rev-vdW-DF2 predicts that CC(CF3)O adsorbed on Ir(100) has a total net Bader charge summed over the adsorbate atoms of -0.79 e, a work function shift on adsorption at 1 adsorbate per 1.19 nm² of 0.31 eV and a highest harmonic vibrational frequency of the adsorbate of 1248 1/cm.
rev-vdW-DF2 gives NH2 on Mo(110) with 1.8 preadsorbed CH2CHCHCH2 per nm² (supercell area of 1.12 nm²) (remark: the layer has a lower arrangement that the search missed) a total net Bader charge summed over the adsorbate atoms of -0.53 e, a change in surface work function after adsorption of -0.18 eV and a highest harmonic vibrational frequency of the adsorbate of 3388 1/cm.
rev-vdW-DF2 gives SiH3SiH2* on F-precovered Ru(0001), 11.8 F nm⁻² (supercell area of 1.02 nm²) (remark: an adsorbed state may be short-lived) a total net Bader charge summed over the adsorbate atoms of 0.67 e, a change in surface work function after adsorption of -1.00 eV and a highest harmonic vibrational frequency of the adsorbate of 2216 1/cm.
rev-vdW-DF2 gives Rh(100) with adsorbed BHOC(CH3)(CHC(CH3)(O)) (remark: a bond is so stretched that an adsorbate may be little more than its pieces; some starts fell apart, so it may be short-lived) a total net Bader charge summed over the adsorbate atoms of -0.42 e, a work function shift on adsorption at 1 adsorbate per 1.16 nm² of -0.57 eV and a highest harmonic vibrational frequency of the adsorbate of 3035 1/cm.